Calculated properties

formula  symmetry  method  result
D024 ZrPt3  -  r²SCAN  bare plasma frequency ω_pl 2.20 eV; rms band velocity at the Fermi level 5.36 ×10⁵ m/s; bulk resistivity × electron mean free path 60.6 ×10⁻¹⁶ Ω m²; smallest intraband plasma frequency 1.96 eV; maximum plasma energy ħω_p 2.61 eV; ρλ product along the best axis 39.7 ×10⁻¹⁶ Ω m²
Ti4CSb2  Pbam  r²SCAN  V/N 17.2 Å³/atom
Ac4RhPtBr2  P2/m  r2SCAN+rVV10  ε″ (interband, 3 eV) 7.1; ε″ (interband, 5 eV) 6.0
Hf3N2  R-3c  r²SCAN  magnitude of e²qQ/h at the N site 0.440 MHz; highest nuclear quadrupole resonance frequency of nitrogen 0.330 MHz